DFT results

Formula & Space group & Case & Method & Remark & Result \\
\hline
AlNi8 & I4/mmm & neutral V_Ni (next to 1 Al and 11 Ni), calculated in a cell of 27 atoms & HSE06 hybrid DFT & - & total spin moment ms of the cell 16.58 μB; maximum local spin moment 0.943 μB \\
GaIn6P3As4 & R3m & Si_As (site 4 of 4), on 1 of 16 sublattice sites & r2SCAN meta-GGA & doubtful: the moment doesn't fit the electron count, so bands are partly filled on this k-mesh & total spin moment ms of the cell 0.556 μB; maximum local spin moment 0.113 μB \\
Mg2C3 & C2/m & W_Mg, on 1 of 16 sublattice sites & PBEsol+SOC & doubtful: the moment doesn't fit the electron count, so bands are partly filled on this k-mesh & total spin moment ms of the cell 1.09 μB; maximum local spin moment 0.660 μB; largest orbital moment magnitude on any atom 0.044 μB \\
Li2O & P42/mnm & P substituting for O, 1 in 8 & WC & doubtful: the moment doesn't fit the electron count, so bands are partly filled on this k-mesh & total spin moment ms of the cell 0.686 μB; maximum local spin moment 0.364 μB \\